Crystal, Space group, Case, Theory, Remark, Result
FeN2, Pnnm, -, MACE-MPA-0 (machine-learned potential), doubtful: it relaxed to a cell whose proportions differ from the given one's by over 8%, volume 7.9 Å³ per atom
SnGeSi4, "P3m1, #156", "neutral Si-on-Sn antisite defect (Si_Sn) (next to 3 Ge and 1 Si), relative to the pure elements, supercell of 36 atoms", HSE, doubtful: it includes the strain energy of another functional's geometry, formation enthalpy -0.56 eV
Cs2K2CdP2, "R-3m, #166", "(11-20)-oriented surface, 14.4 Å slab", r²SCAN, -, surface energy per unit area 0.27 J/m2
MoRhPt, "I4mm, #107", "(110)-oriented surface, 3.9 Å slab", BEEF-vdW, -, electronic DOS in a window of about ±0.2 eV centered on the Fermi energy 1.158 states/eV per atom
MgAg3In3, -, "(0001)-oriented slab, around 11 Å in thickness, indices relative to the ordered structure's axes, outermost In exchanged for Zn", GGA-PBEsol, -, E_vac − EF 4.21 eV
CuAg3In4Te8, "R3m, #160", -, HSE, doubtful: it includes the strain energy of another functional's geometry, formation energy -0.35 eV/atom
CaNiAsN, "P4/nmm, #129", "(100)-oriented surface, 7.3 Å slab", r²SCAN, -, E_vac − EF 3.13 eV
Rh2NiSn, "Fm-3m, #225", "(110)-oriented surface, 4.3 Å slab", HSE12, doubtful, E_vac − EF 4.57 eV
ordered Sn0.125Ge0.125Si0.75, "P3m1, #156", "As substitutional on Ge (As_Ge), substituted fraction x = 1/4", GGA-PBEsol, -, electronic DOS in a window of about ±0.4 eV centered on the Fermi energy 0.178 states/eV per atom
Pd3Ni3Ge2Si, "P-62m, #189", "(10-10)-oriented surface, 10.7 Å slab", HSE, -, E_vac − EF 4.60 eV
Hf2S, P-3m1, "Mo substituting for Hf, 1 in 18", GGA-PBEsol, -, substitution energy E_sub 2.05 eV
VPt4, "I4/m, #87", -, GGA-PBEsol, -, electronic DOS in a window of about ±0.2 eV centered on the Fermi energy 1.211 states/eV per atom
SrCaAu2Ga2, C2/m, -, r²SCAN, -, volume 23.2 Å³ per atom
Co4In4Sn2BiSb, "Pm, #6", -, GGA-PBEsol, -, electronic DOS in a window of about ±0.4 eV centered on the Fermi energy 0.747 states/eV per atom; G_Hill 37.13 GPa; Young's modulus E in the Hill approximation 98.97 GPa; highest Gamma-point phonon wavenumber of the calculated cell 207.1 1/cm; ΔE_mix vs. R3m Co2In2SnSb and R3m Co2In2SnBi 0.237 meV atom⁻¹; Poisson's ratio (Hill) 0.333
silver aluminum oxide (AgAlO2), "I-42d, #122", "(110)-oriented surface, 7.0 Å slab", GGA-PBEsol, -, E_vac − E_CBM 4.71 eV
PbSnSeTe, "P2/m, #10", "S substitutional on Te (S_Te) (next to 2 Pb and 4 Sn), S doping level: 25%", LDA (VWN), -, computed energy of the lowest unoccupied state relative to the highest occupied state 0.000 eV
Pt4In, "I4/m, #87", -, GGA-PBEsol, -, minimum optical phonon frequency ω_min at the Γ point (imaginary modes negative) 87.52 1/cm
Hf2Te3, "R-3, #148", "(11-20)-oriented surface, 10.3 Å slab", r²SCAN, -, E_vac − EF 4.54 eV
Cu2MnGaSe4, "I-42m, #121", "neutral Ga-on-Cu antisite defect (Ga_Cu), relative to the pure elements, supercell of 32 atoms", PET-OMat-S (machine-learned potential), -, formation enthalpy -0.88 eV
Pd6AuZn, P4/mmm, "neutral Pd vacancy (next to 2 Au, 8 Pd and 2 Zn), 32-atom cell, from the pure elements", MS-PBEl, doubtful: it includes the strain energy of another functional's geometry, formation enthalpy 1.29 eV
AgAl4, I4/mmm, "Li substituting for Ag, 1 in 5", vdW-DF2, doubtful, electronic DOS in a window of about ±0.4 eV centered on the Fermi energy 0.362 states/eV per atom
V3W3N4, "P4mm, #99", "neutral N vacancy (Vac_N) (site 1 of 4), simulation box of 40 atoms", r2SCAN+SOC, -, electronic DOS in a window of about ±0.4 eV centered on the Fermi energy 0.495 states/eV per atom
Ba2AlSiP, "P2_1/m, #11", "(010)-oriented surface, 17.3 Å slab", optB88-vdW, -, computed electronic band gap 0.22 eV
VIr2Co, "P4/mmm, #123", "neutral Ir-on-vanadium antisite defect (Ir_V), simulation box of 32 atoms", r²SCAN, -, average outward displacement of the defect's nearest neighbors 0.014 Å; maximum change in position of a host atom 0.035 Å
Sc6Ru5Fe, "C2/m, #12", "Os substitutional on Ru (Os_Ru) (site 1 of 3), substituted fraction x = 1/10", HSE, doubtful: it includes the strain energy of another functional's geometry, substitution energy E_sub 0.53 eV
CaPd2NiGa4, "R-3m, #166", "(10-10)-oriented surface, 4.8 Å slab", HSE, -, electronic DOS in a window of about ±0.2 eV centered on the Fermi energy 0.384 states/eV per atom
PdPtGe, "P4/nmm, #129", -, GGA-PBEsol, -, volume 15.6 Å³ per atom
Sc2PBi, "R3m, #160", -, DFT-LDA, doubtful: it includes the strain energy of another functional's geometry, formation energy -1.08 eV/atom
LaCN2F, "Cmcm, #63", "Lu substitutional on La (Lu_La), substituted fraction x = 1/6", HSE, -, computed largest spacing between adjacent energy levels near the Fermi level 3.975 eV; computed energy of the lowest unoccupied state relative to the highest occupied state 3.975 eV
Hg2Zn3SeTe4, R3m, "(11-20) surface, 4.4 Å film", HSE, -, E_vac − E_CBM 3.29 eV
MgZr2Au3, -, "(101)-oriented slab, t_film ≈ 12 Å, surface ∥ parent {301}_tet, Hg replacing the outermost Au", HSE, -, E_vac − EF 3.78 eV
γ′-TaCo3, -, -, r2SCAN+rVV10, -, electronic DOS in a window of about ±0.4 eV centered on the Fermi energy 0.806 states/eV per atom